{"formula": "CdZn₂O₃(100) surface", "sg": "No. 36", "case": "15.4 Å film", "xc": "r2SCAN+D4", "E_vac − E_VBM [eV]": 6.53}